Relaxed structures from a DFT study of the reaction O-Mn(iPr-amd)* + H2 → O-MnH* + HiPr-amd (co-reactant's ligand exchange; following O-H* + Mn(iPr-amd)2 → O-Mn(iPr-amd)* + HiPr-amd; the grafted Mn is bonded to one O and one OH of the surface; iPr-amd = N,N'-diisopropylacetamidinato) on α-cristobalite SiO2(101) with 4.9 single silanols per nm²

They can include metastable forms and reference structures, such as a clean host or a free molecule. Learned potentials proposed many of the starting structures, and made any amorphous part.

A slab (C8H32MnN2O64Si32, net moment 5 μB), relaxed in r2SCAN+rVV10 with the first 40 atoms held:
139
Lattice="12.8567 0 0 -2.0524 12.6918 0 0 0 25" pbc="T T F"
H 7.08 2.814 6
H 3.353 5.987 6
H -0.375 9.16 6
H 8.755 12.333 6
H 1.73 0.184 6.474
H 10.859 3.357 6.474
H 7.132 6.53 6.474
H 3.405 9.703 6.474
O 5.86 1.102 7.332
O 2.133 4.275 7.332
O 11.262 7.448 7.332
O 7.535 10.621 7.332
Si 6.589 2.542 7.355
Si 2.862 5.715 7.355
Si -0.866 8.888 7.355
Si 8.264 12.061 7.355
Si 2.254 0.295 7.843
O 9.267 0.518 7.774
Si 11.383 3.467 7.843
O 5.539 3.691 7.774
Si 7.656 6.64 7.843
O 1.812 6.864 7.774
Si 3.929 9.813 7.843
O 10.941 10.037 7.774
O 0 2.816 7.898
O 9.129 5.989 7.898
O 5.402 9.162 7.898
O 1.675 12.335 7.898
Si 5.232 0.017 8.345
O 2.383 1.84 8.29
Si 1.505 3.19 8.345
O 11.512 5.013 8.29
Si 10.634 6.363 8.345
O 7.785 8.186 8.29
Si 6.907 9.536 8.345
O 4.058 11.358 8.29
O 7.806 2.577 8.414
O 4.078 5.75 8.414
O 0.351 8.923 8.414
O 9.481 12.096 8.414
Si 9.105 1.72 8.851
O 10.408 2.675 8.865
Si 5.377 4.893 8.854
O 6.682 5.845 8.865
Si 1.651 8.068 8.855
O 2.957 9.016 8.862
Si 10.778 11.236 8.855
O -0.778 12.195 8.863
O 5.269 0.658 9.823
O 1.512 3.818 9.831
O 10.668 6.992 9.83
O 6.928 10.175 9.824
O 10.562 10.664 10.348
O 8.906 1.158 10.353
O 5.181 4.333 10.36
O 1.459 7.509 10.359
O 9.214 5.298 11.21
O 5.511 8.476 11.238
O 1.747 11.659 11.192
Si 4.577 0.374 11.253
O 0.047 2.154 11.267
Si 0.85 3.561 11.272
Si 9.99 6.722 11.261
Si 6.272 9.907 11.268
O 3.573 1.603 11.583
O -0.166 4.769 11.622
O 8.965 7.916 11.608
O 5.236 11.096 11.615
Si 9.382 1.333 11.889
Si 5.655 4.518 11.897
Si 1.94 7.751 11.89
Si 11.08 10.831 11.878
O 10.85 0.711 12.117
O 7.134 3.911 12.123
O 3.403 7.105 12.125
O -0.309 10.216 12.053
O 9.509 2.896 12.307
O 5.758 6.072 12.319
O 2.058 9.294 12.299
O -1.687 12.396 12.284
O 5.741 0.399 12.392
Si 12.4 1.078 12.379
O 2.017 3.569 12.391
Si 8.681 4.281 12.358
O 11.136 6.71 12.408
Si 4.947 7.469 12.384
O 7.442 9.932 12.383
Si 1.213 10.69 12.418
Si 3.347 2.714 12.733
Si -0.351 5.919 12.742
Si 8.751 9.055 12.746
O 8.325 0.552 12.827
O 4.622 3.698 12.839
O 0.891 6.936 12.833
O 10.034 10.031 12.829
Si 5.017 12.227 12.754
O 8.897 5.009 13.808
O 5.142 8.188 13.836
O 1.394 11.421 13.796
O -0.138 1.687 13.863
H 12.4 2.574 14.063
O 3.097 1.967 14.172
H 9.781 4.934 14.184
O -0.569 5.148 14.175
H 6.045 8.202 14.181
O 8.4 8.328 14.163
H 4.72 10.565 14.219
O 4.762 11.53 14.201
H 2.164 1.754 14.331
H 8.687 7.413 14.261
H 6.755 2.387 14.375
Mn 4.398 0.031 14.871
H -0.1 5.5 14.935
H 6.942 4.554 15.338
C 6.69 2.41 15.469
H 5.257 4.032 15.492
H 8.828 2.745 15.558
H 8.353 1.041 15.678
N 5.687 1.404 15.784
C 6.277 3.841 15.83
C 8.09 2.056 15.979
N 4.191 0.238 16.935
H 6.323 4.034 16.902
H -0.485 12.434 16.878
C 5.147 1.168 16.976
H 8.163 2.117 17.067
H 1.143 10.5 17.346
H 1.833 1.308 17.658
C 1.92 0.228 17.793
C 1.322 12.526 18.056
H 6.457 2.406 18.165
C 5.535 1.846 18.263
C 1.443 11.018 18.261
H 2.475 10.74 18.482
H 4.748 2.534 18.581
H -0.784 12.616 18.615
H 3.698 0.334 18.978
H 5.663 1.107 19.054
H 0.804 10.675 19.078

A slab (C8H32MnN2O64Si32, net moment 5 μB), relaxed in r2SCAN+rVV10 with the first 40 atoms held:
139
Lattice="12.8567 0 0 -2.0524 12.6918 0 0 0 25" pbc="T T F"
H 7.08 2.814 6
H 3.353 5.987 6
H -0.375 9.16 6
H 8.755 12.333 6
H 1.73 0.184 6.474
H 10.859 3.357 6.474
H 7.132 6.53 6.474
H 3.405 9.703 6.474
O 5.86 1.102 7.332
O 2.133 4.275 7.332
O 11.262 7.448 7.332
O 7.535 10.621 7.332
Si 6.589 2.542 7.355
Si 2.862 5.715 7.355
Si -0.866 8.888 7.355
Si 8.264 12.061 7.355
Si 2.254 0.295 7.843
O 9.267 0.518 7.774
Si 11.383 3.467 7.843
O 5.539 3.691 7.774
Si 7.656 6.64 7.843
O 1.812 6.864 7.774
Si 3.929 9.813 7.843
O 10.941 10.037 7.774
O 0 2.816 7.898
O 9.129 5.989 7.898
O 5.402 9.162 7.898
O 1.675 12.335 7.898
Si 5.232 0.017 8.345
O 2.383 1.84 8.29
Si 1.505 3.19 8.345
O 11.512 5.013 8.29
Si 10.634 6.363 8.345
O 7.785 8.186 8.29
Si 6.907 9.536 8.345
O 4.058 11.358 8.29
O 7.806 2.577 8.414
O 4.078 5.75 8.414
O 0.351 8.923 8.414
O 9.481 12.096 8.414
Si 9.104 1.719 8.849
O 10.409 2.673 8.866
Si 5.38 4.894 8.855
O 6.682 5.847 8.864
Si 1.65 8.068 8.858
O 2.957 9.016 8.861
Si 10.778 11.235 8.852
O -0.78 12.197 8.864
O 5.265 0.656 9.825
O 1.509 3.804 9.839
O 10.66 7.01 9.821
O 6.931 10.18 9.821
O 8.902 1.142 10.344
O 10.557 10.651 10.34
O 5.204 4.337 10.365
O 1.458 7.513 10.363
O 9.236 5.316 11.222
O 5.49 8.496 11.227
O 1.725 11.678 11.201
Si 4.569 0.386 11.254
O 0.055 2.184 11.334
Si 0.858 3.591 11.293
Si 9.986 6.754 11.257
Si 6.259 9.921 11.258
O 3.58 1.629 11.58
O -0.138 4.814 11.627
O 8.944 7.937 11.596
O 5.226 11.117 11.592
Si 9.371 1.332 11.879
Si 5.679 4.543 11.901
Si 1.929 7.757 11.899
Si 11.071 10.826 11.868
O 10.835 0.692 12.117
O 3.396 7.116 12.132
O -0.319 10.216 12.056
O 7.157 3.95 12.156
O 9.512 2.893 12.271
O 5.761 6.101 12.309
O 2.052 9.306 12.294
O -1.699 12.397 12.259
O 5.728 0.403 12.4
Si 12.379 1.074 12.379
O 2.031 3.595 12.409
Si 8.714 4.293 12.372
O 11.14 6.789 12.391
Si 4.938 7.49 12.38
O 7.421 9.948 12.383
Si 1.201 10.696 12.421
Si 3.368 2.743 12.73
Si 8.732 9.07 12.739
Si 5.008 12.231 12.747
O 8.314 0.56 12.824
O 4.643 3.721 12.84
Si -0.38 5.958 12.752
O 0.884 6.95 12.845
O 10.016 10.047 12.825
O 8.978 4.986 13.826
O 5.145 8.216 13.828
O 1.371 11.426 13.803
O -0.216 1.739 13.861
H 9.899 4.982 14.126
O 3.135 1.993 14.173
O -0.748 5.254 14.18
H 6.049 8.212 14.173
O 8.373 8.354 14.159
H 4.736 10.547 14.192
O 4.765 11.513 14.185
H 8.744 7.48 14.32
H 2.203 1.812 14.356
H 6.774 2.353 14.364
H -0.221 4.497 14.449
H 12.29 1.249 14.609
Mn 4.387 0.03 14.871
H 7.012 4.506 15.364
C 6.726 2.366 15.459
H 8.867 2.673 15.5
H 5.318 4.007 15.504
H 8.372 0.974 15.643
N 5.718 1.367 15.782
C 6.334 3.796 15.841
C 8.132 1.995 15.943
N 4.154 0.286 16.929
H 6.38 3.968 16.917
H -0.127 11.559 16.9
C 5.174 1.148 16.974
H 8.229 2.063 17.028
H 1.535 0.516 17.417
C -0.058 12.268 17.73
H 1.985 10.429 17.818
C 1.406 12.488 18.098
H 6.561 2.289 18.175
C 5.607 1.785 18.268
H 4.862 2.515 18.594
C 2.034 11.188 18.604
H -0.625 11.868 18.573
H 3.494 0.537 18.909
H 3.084 11.334 18.861
H 5.687 1.03 19.051
H 1.511 10.808 19.485

A slab (C8H32MnN2O64Si32, net moment 5 μB), relaxed in r2SCAN+rVV10 with the first 40 atoms held:
139
Lattice="12.8567 0 0 -2.0524 12.6918 0 0 0 25" pbc="T T F"
H 7.08 2.814 6
H 3.353 5.987 6
H -0.375 9.16 6
H 8.755 12.333 6
H 1.73 0.184 6.474
H 10.859 3.357 6.474
H 7.132 6.53 6.474
H 3.405 9.703 6.474
O 5.86 1.102 7.332
O 2.133 4.275 7.332
O 11.262 7.448 7.332
O 7.535 10.621 7.332
Si 6.589 2.542 7.355
Si 2.862 5.715 7.355
Si -0.866 8.888 7.355
Si 8.264 12.061 7.355
Si 2.254 0.295 7.843
O 9.267 0.518 7.774
Si 11.383 3.467 7.843
O 5.539 3.691 7.774
Si 7.656 6.64 7.843
O 1.812 6.864 7.774
Si 3.929 9.813 7.843
O 10.941 10.037 7.774
O 0 2.816 7.898
O 9.129 5.989 7.898
O 5.402 9.162 7.898
O 1.675 12.335 7.898
Si 5.232 0.017 8.345
O 2.383 1.84 8.29
Si 1.505 3.19 8.345
O 11.512 5.013 8.29
Si 10.634 6.363 8.345
O 7.785 8.186 8.29
Si 6.907 9.536 8.345
O 4.058 11.358 8.29
O 7.806 2.577 8.414
O 4.078 5.75 8.414
O 0.351 8.923 8.414
O 9.481 12.096 8.414
Si 1.642 8.066 8.844
Si 9.104 1.718 8.859
O 10.408 2.673 8.862
Si 5.378 4.896 8.859
O 6.683 5.846 8.863
O 2.954 9.009 8.868
Si 10.784 11.239 8.853
O -0.775 12.198 8.861
O 5.242 0.635 9.834
O 1.528 3.836 9.821
O 10.65 6.999 9.824
O 6.987 10.13 9.843
O 1.35 7.495 10.325
O 8.906 1.16 10.361
O 5.178 4.386 10.382
O 10.627 10.664 10.355
O 0.055 2.15 11.194
Si 0.838 3.568 11.248
O 9.188 5.323 11.234
O 5.433 8.497 11.192
Si 4.588 0.371 11.283
Si 9.964 6.746 11.255
Si 6.246 9.905 11.254
O 1.728 11.651 11.253
O 5.269 11.155 11.502
O 3.58 1.593 11.621
O -0.192 4.765 11.585
O 8.94 7.956 11.57
Si 1.859 7.657 11.845
Si 9.343 1.346 11.913
Si 5.617 4.576 11.933
Si 11.055 10.88 11.904
O 3.333 7.012 11.951
O 10.837 0.775 12.149
O 7.091 3.984 12.178
O -0.335 10.277 12.22
O 9.433 2.912 12.315
Si 4.83 7.487 12.309
O 2.028 9.209 12.277
O -1.703 12.447 12.28
O 5.735 0.356 12.414
Si 12.386 1.142 12.359
O 1.989 3.57 12.383
Si 8.649 4.317 12.397
O 5.704 6.137 12.385
O 11.122 6.763 12.385
Si 1.231 10.619 12.409
O 7.338 9.839 12.474
Si 3.32 2.725 12.749
Si -0.43 5.877 12.74
O 8.317 0.519 12.841
O 4.567 3.75 12.844
O 0.848 6.869 12.83
Si 8.744 9.039 12.764
O 9.952 10.11 12.8
Si 5.008 12.165 12.773
O -0.218 1.874 13.8
O 8.877 5.047 13.839
O 4.861 8.285 13.75
H 4.15 8.94 13.818
O 1.541 11.271 13.867
H 0.694 1.838 14.123
O -0.78 5.138 14.147
H 2.477 11.295 14.124
O 4.773 11.292 14.077
O 2.954 2.02 14.172
H 9.784 5.041 14.177
H 8.528 7.321 14.177
O 8.613 8.282 14.186
H -0.469 4.231 14.256
H 3.38 1.182 14.381
H 8.879 12.243 14.5
Mn 6.212 10.163 14.844
H 10.586 10.585 15.381
H -1.793 12.286 15.365
C 8.934 11.982 15.562
N 7.95 10.919 15.708
C 10.385 11.562 15.822
H 9.594 0.869 16.06
H 11.294 1.366 16.1
C 10.602 0.554 16.334
H 6.746 6.667 16.256
H 5.076 7.238 16.252
N 6.726 9.316 16.643
C 7.766 10.144 16.776
C 5.939 7.037 16.891
H 10.626 11.519 16.884
H 10.623 0.389 17.414
H 5.668 6.253 17.601
C 6.363 8.308 17.618
H 4.363 9.061 17.92
H 9.444 9.447 17.904
C 8.621 10.159 18.012
H 7.23 8.059 18.243
H 9.051 11.14 18.183
C 5.24 8.814 18.524
H 8.045 9.875 18.891
H 5.543 9.717 19.057
H 4.951 8.058 19.257

A slab (C8H32MnN2O64Si32, net moment 5 μB), relaxed in r2SCAN+rVV10 with the first 40 atoms held:
139
Lattice="12.8567 0 0 -2.0524 12.6918 0 0 0 25" pbc="T T F"
H 7.08 2.814 6
H 3.353 5.987 6
H -0.375 9.16 6
H 8.755 12.333 6
H 1.73 0.184 6.474
H 10.859 3.357 6.474
H 7.132 6.53 6.474
H 3.405 9.703 6.474
O 5.86 1.102 7.332
O 2.133 4.275 7.332
O 11.262 7.448 7.332
O 7.535 10.621 7.332
Si 6.589 2.542 7.355
Si 2.862 5.715 7.355
Si -0.866 8.888 7.355
Si 8.264 12.061 7.355
Si 2.254 0.294 7.843
O 9.266 0.518 7.774
Si 11.383 3.467 7.843
O 5.539 3.691 7.774
Si 7.656 6.64 7.843
O 1.812 6.864 7.774
Si 3.929 9.813 7.843
O 10.942 10.037 7.774
O 0 2.816 7.898
O 9.129 5.989 7.898
O 5.402 9.162 7.898
O 1.675 12.335 7.898
Si 5.232 0.017 8.345
O 2.383 1.84 8.29
Si 1.505 3.19 8.345
O 11.512 5.013 8.29
Si 10.634 6.363 8.345
O 7.785 8.186 8.29
Si 6.907 9.536 8.345
O 4.058 11.358 8.29
O 7.806 2.577 8.414
O 4.078 5.75 8.414
O 0.351 8.923 8.414
O 9.48 12.096 8.414
Si 1.648 8.064 8.847
Si 10.777 11.241 8.844
Si 9.105 1.716 8.86
O 10.407 2.674 8.863
Si 5.378 4.895 8.855
O 6.683 5.846 8.864
O 2.951 9.019 8.866
O -0.772 12.19 8.866
O 5.26 0.66 9.827
O 1.536 3.825 9.826
O 10.634 6.988 9.835
O 6.965 10.164 9.823
O 1.422 7.487 10.339
O 10.562 10.667 10.337
O 8.93 1.133 10.358
O 5.176 4.356 10.364
O 0.078 2.138 11.219
O 5.493 8.503 11.233
O 1.794 11.662 11.22
Si 4.632 0.398 11.286
Si 0.866 3.554 11.262
O 9.239 5.317 11.309
Si 10.002 6.746 11.3
Si 6.293 9.916 11.262
O -0.149 4.759 11.612
O 5.275 11.125 11.561
O 3.606 1.586 11.664
O 8.989 7.949 11.662
Si 9.39 1.313 11.904
Si 5.66 4.549 11.899
Si 1.944 7.658 11.859
Si 11.063 10.864 11.857
O 3.419 7.045 12.028
O -0.319 10.22 12.045
O 10.881 0.726 12.144
O 7.124 3.909 12.106
O 9.485 2.878 12.291
O 5.778 6.101 12.338
O 2.066 9.228 12.256
Si 1.223 10.594 12.279
O -1.634 12.421 12.262
O 5.782 0.367 12.415
Si 12.426 1.106 12.367
O 2.012 3.541 12.398
Si 8.667 4.265 12.409
O 11.195 6.772 12.393
Si 4.941 7.481 12.367
O 7.441 9.912 12.398
O 8.367 0.499 12.849
Si 3.358 2.732 12.789
O 4.609 3.754 12.839
Si -0.36 5.888 12.756
O 0.92 6.879 12.837
Si 8.778 9.092 12.799
O 10.047 10.098 12.84
Si 5.052 12.162 12.798
O -0.18 1.789 13.831
O 5.123 8.151 13.835
O 1.437 11.283 13.77
O 8.793 4.895 13.899
H 5.019 9.11 13.939
H 0.745 1.818 14.117
O 4.757 11.361 14.144
O 3.019 2.083 14.233
H 9.676 5.124 14.211
O -0.673 5.174 14.184
H 6.102 2.473 14.333
H -0.417 4.25 14.275
O 8.653 8.471 14.285
H 0.658 11.417 14.323
H 7.863 7.956 14.473
H 3.716 1.648 14.787
Mn 3.152 11.739 15.144
H 7.323 1.613 15.276
C 6.58 2.415 15.31
H -0.609 10.509 15.423
H 7.103 3.356 15.484
N 4.818 0.933 16.04
H -0.961 12.141 16.049
C -0.722 11.113 16.332
C 5.567 2.139 16.411
H 1.244 9.155 16.422
H 4.883 3 16.478
N 1.641 11.788 16.613
C 3.885 0.386 16.843
H -1.586 10.699 16.855
C 0.539 11.039 17.2
C 0.975 9.592 17.388
H 2.029 1.061 17.658
H 6.964 1.113 17.69
C 6.288 1.971 17.746
H 3.349 2.226 17.815
H 0.169 8.995 17.815
C 3.098 1.17 17.853
H 6.884 2.858 17.97
H 1.844 9.529 18.043
H 0.296 11.456 18.186
H 5.6 1.808 18.576
H 3.28 0.799 18.864

A slab (C8H34MnN2O64Si32, net moment 3 μB), relaxed in r2SCAN+rVV10 with the first 40 atoms held:
141
Lattice="12.8567 0 0 -2.0524 12.6918 0 0 0 25" pbc="T T F"
H 7.08 2.814 6
H 3.353 5.987 6
H -0.375 9.16 6
H 8.755 12.333 6
H 1.73 0.184 6.474
H 10.859 3.357 6.474
H 7.132 6.53 6.474
H 3.405 9.703 6.474
O 5.86 1.102 7.332
O 2.133 4.275 7.332
O 11.262 7.448 7.332
O 7.535 10.621 7.332
Si 6.589 2.542 7.355
Si 2.862 5.715 7.355
Si -0.866 8.888 7.355
Si 8.264 12.061 7.355
Si 2.254 0.294 7.843
O 9.266 0.518 7.774
Si 11.383 3.467 7.843
O 5.539 3.691 7.774
Si 7.656 6.64 7.843
O 1.812 6.864 7.774
Si 3.929 9.813 7.843
O 10.942 10.037 7.774
O 0 2.816 7.898
O 9.129 5.989 7.898
O 5.402 9.162 7.898
O 1.675 12.335 7.898
Si 5.232 0.017 8.345
O 2.383 1.84 8.29
Si 1.505 3.19 8.345
O 11.512 5.013 8.29
Si 10.634 6.363 8.345
O 7.785 8.186 8.29
Si 6.907 9.536 8.345
O 4.058 11.358 8.29
O 7.806 2.577 8.414
O 4.078 5.75 8.414
O 0.351 8.923 8.414
O 9.48 12.096 8.414
Si 1.649 8.064 8.848
Si 10.778 11.24 8.844
Si 9.105 1.716 8.859
O 10.407 2.674 8.863
Si 5.378 4.894 8.853
O 6.682 5.846 8.865
O 2.952 9.018 8.866
O -0.773 12.191 8.866
O 5.266 0.681 9.813
O 1.545 3.818 9.83
O 10.641 6.985 9.836
O 6.931 10.171 9.827
O 1.428 7.483 10.339
O 10.567 10.663 10.337
O 8.93 1.129 10.354
O 5.176 4.34 10.356
O 0.093 2.123 11.217
O 1.846 11.627 11.169
Si 4.641 0.383 11.265
Si 0.883 3.537 11.268
O 9.257 5.3 11.305
Si 10.017 6.73 11.302
O 5.525 8.475 11.252
Si 6.299 9.904 11.285
O 3.584 1.545 11.645
O -0.131 4.741 11.624
O 9.001 7.927 11.671
O 5.259 11.074 11.662
Si 9.404 1.301 11.897
Si 5.672 4.509 11.888
Si 1.957 7.651 11.858
Si 11.092 10.851 11.851
O 3.431 7.029 12.02
O -0.285 10.218 12.017
O 10.893 0.708 12.126
O 7.142 3.878 12.081
O 9.509 2.864 12.293
O 5.784 6.057 12.338
O 2.083 9.215 12.263
Si 1.259 10.598 12.263
O -1.622 12.407 12.263
O 5.803 0.397 12.375
Si 12.436 1.088 12.359
O 2.028 3.515 12.41
Si 8.679 4.245 12.399
O 11.211 6.753 12.395
Si 4.957 7.442 12.365
O 7.475 9.908 12.393
O 8.386 0.488 12.845
Si 3.37 2.688 12.777
O 4.633 3.697 12.825
Si -0.342 5.875 12.762
O 0.936 6.867 12.839
Si 8.806 9.081 12.799
O 10.087 10.072 12.839
Si 5.037 12.194 12.828
O 1.495 11.361 13.696
O -0.183 1.774 13.826
O 5.15 8.088 13.847
O 8.785 4.877 13.891
H 5.033 9.041 13.952
H 0.739 1.787 14.119
O 3.06 2.034 14.229
H 9.664 5.117 14.207
O -0.649 5.166 14.195
O 4.746 11.492 14.232
H 6.175 2.236 14.269
H -0.416 4.235 14.273
O 8.675 8.468 14.29
H 0.808 11.328 14.369
H 7.89 7.941 14.467
H 3.738 1.463 14.652
H 7.437 1.326 15.11
C 6.684 2.108 15.224
H 3.149 9.714 15.275
H -0.495 10.147 15.273
Mn 3.268 11.369 15.352
H 7.196 3.042 15.459
N 4.899 0.588 15.925
H 3.8 9.917 15.876
H -0.972 11.762 15.855
C -0.682 10.755 16.165
C 5.712 1.744 16.332
H 5.039 2.599 16.488
H 1.277 8.84 16.46
N 1.633 11.537 16.479
C 3.915 0.128 16.717
H -1.538 10.301 16.667
C 0.546 10.775 17.08
C 1.013 9.359 17.384
H 7.127 0.598 17.483
H 2.082 0.863 17.516
C 6.469 1.459 17.627
C 3.152 0.949 17.711
H 3.432 1.997 17.652
H 7.087 2.315 17.905
H 0.218 8.794 17.871
H 1.888 9.366 18.036
H 0.262 11.255 18.024
H 5.796 1.24 18.458
H 3.329 0.594 18.728

A slab (C8H34MnN2O64Si32, net moment 3 μB), relaxed in r2SCAN+rVV10 with the first 40 atoms held:
141
Lattice="12.8567 0 0 -2.0524 12.6918 0 0 0 25" pbc="T T F"
H 7.08 2.814 6
H 3.353 5.987 6
H -0.375 9.16 6
H 8.755 12.333 6
H 1.73 0.184 6.474
H 10.859 3.357 6.474
H 7.132 6.53 6.474
H 3.405 9.703 6.474
O 5.86 1.102 7.332
O 2.133 4.275 7.332
O 11.262 7.448 7.332
O 7.535 10.621 7.332
Si 6.589 2.542 7.355
Si 2.862 5.715 7.355
Si -0.866 8.888 7.355
Si 8.264 12.061 7.355
Si 2.254 0.294 7.843
O 9.266 0.518 7.774
Si 11.383 3.467 7.843
O 5.539 3.691 7.774
Si 7.656 6.64 7.843
O 1.812 6.864 7.774
Si 3.929 9.813 7.843
O 10.942 10.037 7.774
O 0 2.816 7.898
O 9.129 5.989 7.898
O 5.402 9.162 7.898
O 1.675 12.335 7.898
Si 5.232 0.017 8.345
O 2.383 1.84 8.29
Si 1.505 3.19 8.345
O 11.512 5.013 8.29
Si 10.634 6.363 8.345
O 7.785 8.186 8.29
Si 6.907 9.536 8.345
O 4.058 11.358 8.29
O 7.806 2.577 8.414
O 4.078 5.75 8.414
O 0.351 8.923 8.414
O 9.48 12.096 8.414
Si 10.776 11.241 8.844
Si 9.103 1.715 8.858
O 10.407 2.672 8.864
Si 5.379 4.894 8.853
O 6.682 5.847 8.864
Si 1.649 8.067 8.852
O 2.954 9.018 8.866
O -0.772 12.189 8.867
O 5.291 0.678 9.809
O 1.548 3.79 9.847
O 10.642 6.984 9.835
O 6.934 10.169 9.827
O 10.54 10.677 10.337
O 8.911 1.128 10.352
O 5.179 4.341 10.357
O 1.431 7.515 10.356
O 1.831 11.624 11.145
Si 4.647 0.368 11.245
O 0.075 2.101 11.227
Si 0.89 3.501 11.289
O 9.266 5.281 11.291
Si 10.02 6.716 11.3
O 5.537 8.466 11.255
Si 6.306 9.897 11.285
O 3.583 1.53 11.603
O -0.103 4.718 11.654
O 8.998 7.905 11.678
O 5.262 11.066 11.653
Si 11.087 10.839 11.845
Si 9.387 1.287 11.894
Si 5.672 4.505 11.89
Si 1.953 7.672 11.88
O -0.285 10.212 11.947
O 3.429 7.053 12.033
O 10.871 0.672 12.1
O 7.144 3.881 12.087
O 9.505 2.848 12.297
O 2.072 9.231 12.325
Si 1.243 10.608 12.258
O -1.627 12.392 12.29
O 5.787 0.382 12.376
Si 12.407 1.063 12.362
O 2.021 3.432 12.449
Si 8.686 4.238 12.396
O 5.769 6.05 12.353
O 11.216 6.731 12.389
Si 4.96 7.445 12.377
O 7.485 9.904 12.389
O 8.365 0.484 12.848
Si 3.396 2.639 12.771
O 4.628 3.681 12.813
Si -0.333 5.867 12.774
O 0.937 6.868 12.846
Si 8.808 9.066 12.8
O 10.097 10.045 12.835
Si 5.024 12.176 12.826
O 1.42 11.336 13.719
O -0.262 1.753 13.833
H 1.003 12.201 13.837
O 8.806 4.883 13.881
O 5.162 8.095 13.855
H 5.023 9.045 13.967
H 0.626 1.698 14.205
O 3.178 1.887 14.198
H 9.683 5.139 14.187
O -0.643 5.175 14.214
O 4.72 11.468 14.219
H -0.431 4.238 14.293
O 8.664 8.459 14.292
H 7.022 1.916 14.444
H 7.863 7.96 14.475
H 3.952 1.573 14.726
H 5.845 3.146 14.917
C 6.656 2.514 15.28
H 2.969 9.816 15.274
Mn 3.216 11.476 15.332
H -0.815 11.614 15.375
H 7.47 3.164 15.603
H 0.562 9.499 15.713
H 3.622 9.975 15.859
N 5.122 0.725 15.966
H 7.781 0.172 16.226
C 6.195 1.624 16.42
C -0.778 11.812 16.449
N 1.666 11.82 16.503
H 1.256 0.202 16.601
C 4.184 0.313 16.848
C 0.52 9.689 16.787
H -1.678 11.386 16.897
C 7.351 0.812 17
C 0.477 11.184 17.057
H 5.792 2.269 17.21
H -0.378 9.209 17.179
H 1.391 9.227 17.254
H 8.135 1.473 17.375
H 7.014 0.177 17.823
H 3.616 2.15 17.781
C 3.758 1.102 18.048
H 0.456 11.336 18.145
H 2.833 0.715 18.466
H 4.527 1.061 18.822

A slab (C8H34MnN2O64Si32, net moment 5 μB), relaxed in r2SCAN+rVV10 with the first 40 atoms held:
141
Lattice="12.8567 0 0 -2.0524 12.6918 0 0 0 25" pbc="T T F"
H 7.08 2.814 6
H 3.353 5.987 6
H -0.375 9.16 6
H 8.755 12.333 6
H 1.73 0.184 6.474
H 10.859 3.357 6.474
H 7.132 6.53 6.474
H 3.405 9.703 6.474
O 5.86 1.102 7.332
O 2.133 4.275 7.332
O 11.262 7.448 7.332
O 7.535 10.621 7.332
Si 6.589 2.542 7.355
Si 2.862 5.715 7.355
Si -0.866 8.888 7.355
Si 8.264 12.061 7.355
Si 2.254 0.294 7.843
O 9.266 0.518 7.774
Si 11.383 3.467 7.843
O 5.539 3.691 7.774
Si 7.656 6.64 7.843
O 1.812 6.864 7.774
Si 3.929 9.813 7.843
O 10.942 10.037 7.774
O 0 2.816 7.898
O 9.129 5.989 7.898
O 5.402 9.162 7.898
O 1.675 12.335 7.898
Si 5.232 0.017 8.345
O 2.383 1.84 8.29
Si 1.505 3.19 8.345
O 11.512 5.013 8.29
Si 10.634 6.363 8.345
O 7.785 8.186 8.29
Si 6.907 9.536 8.345
O 4.058 11.358 8.29
O 7.806 2.577 8.414
O 4.078 5.75 8.414
O 0.351 8.923 8.414
O 9.48 12.096 8.414
Si 1.648 8.064 8.847
Si 10.778 11.241 8.844
Si 9.105 1.716 8.86
O 10.407 2.674 8.863
Si 5.378 4.895 8.855
O 6.682 5.846 8.864
O 2.951 9.019 8.867
O -0.772 12.19 8.866
O 5.258 0.66 9.827
O 1.537 3.824 9.826
O 10.635 6.99 9.834
O 6.963 10.165 9.823
O 1.42 7.485 10.338
O 10.563 10.668 10.338
O 8.931 1.132 10.357
O 5.177 4.357 10.365
O 0.079 2.138 11.218
O 5.491 8.504 11.234
O 1.792 11.663 11.223
Si 4.631 0.399 11.287
Si 0.866 3.554 11.261
O 9.239 5.318 11.305
Si 10.001 6.746 11.298
Si 6.291 9.917 11.263
O -0.149 4.759 11.609
O 5.274 11.126 11.564
O 3.604 1.587 11.662
O 8.988 7.948 11.661
Si 9.39 1.314 11.904
Si 5.661 4.55 11.9
Si 1.943 7.656 11.857
Si 11.063 10.864 11.857
O 3.418 7.041 12.024
O -0.319 10.22 12.046
O 10.881 0.727 12.146
O 7.125 3.913 12.11
O 9.486 2.879 12.29
O 5.777 6.102 12.34
O 2.067 9.226 12.253
Si 1.224 10.592 12.281
O -1.635 12.421 12.264
O 5.782 0.372 12.414
Si 12.426 1.107 12.367
O 2.012 3.541 12.399
Si 8.669 4.266 12.408
O 11.194 6.771 12.392
Si 4.937 7.482 12.367
O 7.44 9.911 12.399
O 8.367 0.501 12.849
Si 3.358 2.732 12.789
O 4.61 3.754 12.839
Si -0.362 5.887 12.754
O 0.919 6.877 12.836
Si 8.778 9.092 12.798
O 10.046 10.099 12.84
Si 5.051 12.164 12.799
O -0.179 1.792 13.83
O 5.114 8.153 13.835
O 1.443 11.271 13.776
O 8.803 4.9 13.896
H 5.006 9.112 13.934
H 0.746 1.823 14.115
O 4.753 11.369 14.147
O 3.022 2.082 14.233
H 9.69 5.121 14.205
O -0.678 5.171 14.181
H -0.421 4.247 14.271
O 8.655 8.471 14.285
H 0.663 11.448 14.317
H 6.112 2.507 14.362
H 7.878 7.934 14.465
H 3.724 1.663 14.793
Mn 3.143 11.767 15.152
H 7.323 1.607 15.28
C 6.595 2.422 15.334
H -0.687 10.628 15.388
H 7.137 3.35 15.522
H -1.005 12.258 16.031
N 4.819 0.952 16.055
C -0.791 11.222 16.303
C 5.584 2.144 16.436
H 1.137 9.218 16.39
H 4.912 3.012 16.517
N 1.587 11.834 16.601
C 3.864 0.422 16.846
H 4.934 10.68 16.768
H -1.666 10.821 16.817
C 0.463 11.109 17.178
H 4.373 10.671 17.261
C 0.861 9.651 17.356
H 2.024 1.141 17.657
H 6.98 1.09 17.693
C 6.306 1.948 17.767
H 3.374 2.268 17.835
H 0.035 9.066 17.763
C 3.093 1.218 17.859
H 6.903 2.829 18.01
H 1.717 9.559 18.026
H 0.223 11.525 18.165
H 5.617 1.768 18.593
H 3.259 0.833 18.868
